Simulation summary

Within DFT (LDA), the (001) facet of TlBeCl3 [C2/m, no. 12] (slab thickness = 10.5 Å) is found to have an electron affinity of 3.03 eV.

Ga4InAlTe3S3 [Cm, no. 8] was studied in PBEsol+D3, where its mean electron mass equals 0.30 electron masses.

Neutral H_i in CoNaK2N6O12 [Fm-3, no. 202] (44 atoms/cell) was studied in DFT-PBEsol (remark: doubtful: the cell isn't fully relaxed), where its net spin moment of the cell equals 1 μB and its largest spin moment on one atom equals 0.219 μB.

The (010) facet of Ga2AgSc2 [C2/m, no. 12] (slab thickness = 6.3 Å) was studied in DFT-HSE06, where its density of states within about 0.2 eV of the Fermi level equals 0.665 states/eV per atom.

copper gallium telluride [Fdd2, no. 43] was studied in SevenNet-0 (machine-learned potential), where its volume equals 28.1 Å³ per atom.

Within PBEsol+D3(BJ), Li3K2CsSe3O12 [Imm2, no. 44] (remark: doubtful: it includes the strain energy of another functional's geometry) is found to have an energy of formation of -1.48 eV per atom.

Within DFT-PBEsol, Si_Al in kappa-AlCo3C [Pm-3m, no. 221] (with 25% silicon) is found to have a density of states within about 0.4 eV of the Fermi level of 0.698 states/eV per atom.

The (001) facet of AlPd2 [Pnma, no. 62] (slab thickness = 15.6 Å) was studied in HSE03 (remark: doubtful: it includes the strain energy of another functional's geometry), where its surface energy equals 1.70 J/m².

Within HLE17, As substituting for Se (site 1 of 2) in SrCa5Se6 [C2/m] (1 in 18) (remark: doubtful: differences from other cells or methods may come from unequal k-meshes, smearings or other settings) is found to have a largest spin moment on one atom of 0.383 μB.

The (11-20) facet of La2UO6 [P-3m1, no. 164] (slab thickness = 5.9 Å) was studied in DFT-HSE06, where its surface energy equals 0.64 J/m².

Within EAM (force field), AuCuNi8 [C2/m, no. 12] is found to have a shear modulus (Hill average) of 67.54 GPa, a Young's modulus (Hill average) of 177.8 GPa, a highest zone-centre vibration of the computed cell of 292.6 cm⁻¹, an energy of mixing from Ni4Cu and Ni4Au in the Immm structure of -10.34 meV/atom, a Poisson's ratio (Hill average) of 0.316 and a longitudinal speed of sound in a polycrystal of 4.893 km/s.

Within r2SCAN+rVV10, IrCo3Ti4As4 [P-43m, no. 215] (remark: doubtful) is found to have a hole mass (harmonic mean over directions) of 0.609 m_e.